DFT results

Q: What does r²SCAN+rVV10 give for a free-standing (001) slab of monoclinic (P21/c) ZrO$_2$ with 4 cation layers (after in-plane lattice relaxation, areas referred to the as-cut slab, bare surfaces) (remark: not checked against measurements; the film left that phase as it relaxed, and what it became depends on the search)?
A: The mean bond length of O bound to 2 cations (at the surface) is 1.98 Å, the mean Bader charge of O bound to 2 cations (at the surface) is -1.24 e, the mean bond length of O bound to 4 cations (at the surface) is 2.23 Å and the mean Bader charge of O bound to 4 cations (at the surface) is -1.38 e.

Task: estimate the HISS result for V_O near the a-SiO$_2$/a-InGaZnO$_4$ interface, model 2 (1.8 Å into the amorphous SiO2 from interface 2, total charge 0, reaction: the O vacancy + H2 → 2 H on its cations) (remark: one path at one site in one model; may include a change elsewhere in the stack; not checked against measurements).
Answer: energy of the initial state relative to the neutral site alone and H2 in the gas 0.07 eV, energy of the transition state relative to the neutral site alone and H2 in the gas 1.91 eV and energy of the final state relative to the neutral site alone and H2 in the gas -0.37 eV

Task: estimate the DFT (LDA) result for Mn at the (11-23)[1-100] symmetric tilt grain boundary in hcp Ru (replacing Ru, 1.21 solute atoms per nm²).
Answer: magnetic moment of the Mn solute 2.90 μB

Task: estimate the optB88-vdW//rev-vdW-DF2 result for the reaction Mo(EtCp)* → Mo* + (EtCp)* on Mo(110) (remark: this method puts whole depositions too far uphill).
Answer: reaction energy (each species adsorbed separately) -0.08 eV

Task: estimate the transition-state theory on RPBE//r²SCAN+rVV10 result for the reaction Si (adatom) + In (top layer) → Si (top layer) + In (adatom) (an adatom's exchange into the top layer) on bare InN(10-10) surface (1.61 nm² slab cell) (remark: not checked against measurements; a carrier lies partly on the slab's underside; its electronic state is in doubt).
Answer: log10 of the rate constant of crossing the barrier in s⁻¹ (from an intermediate, 400 °C) 5.8, log10 of the rate constant of crossing the barrier in s⁻¹ (from an intermediate, 550 °C) 7.0 and log10 of the rate constant of crossing the barrier in s⁻¹ (from an intermediate, 700 °C) 7.8

Task: estimate the PBE0-D3(BJ) on r²SCAN+rVV10 geometries result for the reaction Si-Si + HF → Si-F + H-Si of one molecule with one Si-Si bond in hydrogenated amorphous silicon, with 10% H (modelled as H12Si108) (at one 2.36 Å bond picked as typical, with the attacked Si bonded to 4 Si, and the leaving Si to 4 Si at angles of 88°, 102° and 111° to the bond) (remark: the same calculation in r2SCAN+rVV10 missed its lab check on reaction energies; a learned potential made the glass; other bonds change too; some cells of the glass have a lower form).
Answer: reaction energy (from the free gas and the empty glass, negative if favourable) 0.34 eV

Task: estimate the PBEsol + transition-state theory with r²SCAN vibrations result for the Si adatom on Si-terminated C49 TiSi2(010) (ideal cut, lowest-energy termination) (remark: the same calculation in r2SCAN missed its lab check on pure metals' adatoms; this ideal face wouldn't be stable in equilibrium).
Answer: log10 of the defect's own diffusion coefficient in cm²/s at 300 °C (across [100]) -11.5

Q: What does PBE0-D3(BJ)/SMD//B3LYP-D4 give for the aqueous cleavage of the In-As bond of InCl2(H2O)-AsH2 (a cluster model of InAs) by HF (3 further explicit waters, etchant at 1 mol/L, a path on which the metal first binds the new group) (remark: this method missed its lab check; includes the metal's uptake of water; the metal may hold too few waters)?
A: The Gibbs energy of the reactant complex relative to the separated reactants (25 °C) is 8.7 kJ/mol, the Gibbs energy of the first transition state relative to the separated reactants (In-F forms and H transfer, 25 °C) is 30.3 kJ/mol, the Gibbs energy of the first intermediate relative to the separated reactants (with the bond whole and a new group other than water on the metal, 25 °C) is 9.2 kJ/mol, the Gibbs energy of the second transition state relative to the separated reactants (H transfer, 25 °C) is 59.0 kJ/mol, the Gibbs energy of the second intermediate relative to the separated reactants (with the bond whole and a new group other than water on the metal, 25 °C) is 32.7 kJ/mol and the Gibbs energy of the product complex relative to the separated reactants (25 °C) is 45.0 kJ/mol.

Q: What does RPBE//r²SCAN+rVV10 give for the reaction CH3* + H* → CH4(g) (recombinative desorption) at two bonded surface atoms (Si-CH3 and Si-H) on otherwise H-passivated Si(110) surface (1.25 nm² slab cell) (remark: r2SCAN+rVV10 missed its lab check on barriers)?
A: The activation barrier (from the start of the path) is 2.87 eV and the reverse barrier (from the adsorbed products) is 1.37 eV.

Q: What does ωB97M-V/C-PCM//B3LYP-D4 give for the aqueous reaction HfF$_3$-OSi(OH)$_3$ + HF (Hf–O cleavage, Hf silicate cluster model) (3 additional explicit waters, etchant concentration 1 mol L⁻¹, via initial coordination of the entering ligand to the metal, not the lowest route located) (remark: this method missed its lab check; the metal has fewer neighbors than in many solids, so may react far more easily than its film; the metal may hold too few waters; ωB97M-V's barriers on metals are below measured ones; forms with a further bridge, which can be much lower, were left out)?
A: The Gibbs energy barrier at 25 °C (largest rise from the reactants or any minimum reached first) is 56.3 kJ/mol.

Task: estimate the DFT-r2SCAN result for an O atom (bonded to 1 In, 1 Ga and 1 Zn; 2.60 Å from the defect) at interstitial H (charge -1; as H on metal; nearest metals Zn at 1.8 Å, In at 1.9 Å, Zn at 2.7 Å, Ga at 2.7 Å and In at 2.8 Å) in InGaZnO$_4$ in a low-density amorphous state at 5.24 g/cm³ (remark: such values missed their lab check; a learned potential made the glass; usually not the lowest form at this charge; includes a lasting rearrangement of the glass).
Answer: quadrupole coupling C_Q of ¹⁷O 5.28 MHz and field-gradient asymmetry η 0.30

Task: estimate the r²SCAN+rVV10 result for InMe3 adsorbed on Ge(100)-(2×1), with one H on each dimer atom (non-dissociative adsorption, θ = 0.78 nm⁻²) (remark: at best metastable, as a reacted form is lower in r2SCAN+rVV10).
Answer: shortest bond from adsorbate In to surface H 2.21 Å

Q: What does PBE0-D3(BJ) give for gaseous [BeF2]2?
A: The shortest Be-F distance (centre to ligand) is 1.381 Å, the longest Be-F distance (centre to ligand) is 1.561 Å, the intrinsic atomic orbital charge on the central Be is 1.70 e, the Bader charge on the central Be is 1.77 e and the distance between the two central atoms is 2.185 Å.

Task: estimate the optB88-vdW//rev-vdW-DF2 result for the reaction Ni(iPr-dad)2(g) + 2 SiH3Cl(g) → NiSi(s) + 10/3 CH3CHCH2(g) + SiCl2(g) + 2 CH3CN(g) + 2 HCN(g) + 5 H2(g) (iPr-dad: 1,4-diisopropyl-1,4-diazabutadiene) (remark: this method missed its lab check, putting depositions too far uphill).
Answer: electronic reaction energy 7.01 eV, reaction free energy with each gas at 1 bar (200 °C) -1.92 eV, reaction free energy with each gas at 1 bar (300 °C) -3.53 eV and reaction free energy with each gas at 1 bar (400 °C) -5.15 eV

Task: estimate the r²SCAN+rVV10 on rev-vdW-DF2 geometries result for an ordered monolayer of the alcohol C4H10O (R-OH → RO* + H*, R = butyl, H* on a surface anion) on bare Cu$_2$O(111) surface (molecules packed at 4.84 per nm², 3 to a cell) (remark: this kind of calculation missed its lab check; such changes were mostly too negative; a non-stoichiometric surface may be more stable; not every molecule is bonded to the surface; protons moved, so the layer isn't quite the equation's product; includes a rearrangement of the surface).
Answer: change in work function on coating (the step in the vacuum level, with no band bending) -1.70 eV

Q: What does DFT-r2SCAN give for vacancy-mediated cobalt diffusion in hexagonal VN (vanadium mononitride) (P-6m2) (on the N sublattice, in a pair with one N vacancy)?
A: The Bader charge of Co (at the transition state) is -0.90 e, the magnetic moment of Co (at the transition state) is 0.19 μB, the relaxation volume (at the transition state) is 11.6 Å³, the shortest Co-N distance (at the transition state) is 1.98 Å and the shortest Co-V distance (at the transition state) is 2.09 Å.

Task: estimate the DFT-r2SCAN result for a carbon substitutional on silicon (CSi) in α-quartz silicon dioxide (M$_{tot}$ = 1 μ_B at q = +1, M$_{tot}$ = 0 μ_B at q = 0) (remark: one vibration describes it poorly; such values missed their lab check).
Answer: effective phonon energy (charge +1, along the +1/0 configuration coordinate) 27 meV, Huang Rhys factor (charge 0, from the geometry of charge +1) 38, effective phonon energy (charge 0, along the +1/0 configuration coordinate) 67 meV and emission width at 0 K (electron capture at charge +1) 0.55 eV

Task: estimate the DFT-PBEsol result for polar orthorhombic (Pca21) HfO2 with Sr on 3.12% of the cation sites and compensating vacancies on 1.56% of the O sites ((111) film at 0% biaxial strain, one quasi-random Hf31SrO63 cell, single domain, axis 1 the long one and 3 along the polarization as counted from fluorite) (remark: not checked against measurements).
Answer: elastic constant C11 372 GPa, elastic constant C22 374 GPa, elastic constant C33 371 GPa, elastic constant C23 124 GPa, elastic constant C13 115 GPa and elastic constant C12 145 GPa

Q: What does ωB97X-D3(BJ) give for the transition state of the gas-phase ligand exchange Ta(CH3)3Cl2 + AlH3 → TaH(CH3)2Cl2 + AlH2(CH3) (singlet path, step 2 of 2)?
A: The Al-C distance (bond that the reaction forms) is 2.07 Å and the Al-C Mayer bond order (bond that the reaction forms) is 0.69.

Q: What does B3LYP-D4/C-PCM give for the aqueous cleavage of the Ge-O bond of Ge(GeH3)3-OH (a cluster model of germanium) by H2O2 (keeping its O-O bond) (3 additional explicit water molecules, 1 M etchant, associative mechanism) (remark: this method missed its lab check)?
A: The Gibbs energy rise at 25 °C (between the two points that set ωB97M-V's barrier) is 101.0 kJ/mol.

Task: estimate the ωB97M-V//ωB97X-D3(BJ) result for gaseous ZnEt(NHMe) (name: ethyl(methylamido)zinc) (remark: not checked against measurements; the ion is at best metastable).
Answer: adiabatic electron affinity -0.40 eV and anion vertical detachment energy 0.37 eV

Task: estimate the r²SCAN-D4//ωB97X-D3(BJ) result for the gas-phase dissociative electron attachment e⁻ + HCHO → HCO⁻ + H (remark: not checked against measurements).
Answer: thermochemical threshold energy at 0 K 3.34 eV

Q: What does r²SCAN+rVV10 give for wurtzite AlN with Mg and Hf substituting for 25% and 25% of all cations, respectively, and confined to every second (0001) plane (fully relaxed Al$_{24}$Mg$_{12}$Hf$_{12}$N$_{48}$ supercell, single-domain) (remark: this method missed its lab check)?
A: The piezoelectric constant d33 is 19.3 pm/V, the piezoelectric constant d31 is -7.2 pm/V, the piezoelectric constant d15 is -4.4 pm/V and the piezoelectric constant d33,f of a clamped film (along c) is 10.55 pm/V.

Task: estimate the DFT-HSE06 result for a vacancy of Al in alpha-Al2O3 (R-3c) (charge -2, spin 1/2, about C1 symmetry, nucleus: Al with 6 O at 1.91 to 1.93 Å, part of the defect, 3.76 Å from the atom with the most spin) (remark: the isotropic part lacks core polarization).
Answer: isotropic ²⁷Al hyperfine coupling a -0.34 MHz and axial ²⁷Al hyperfine coupling b (A∥ = a + 2b) 0.35 MHz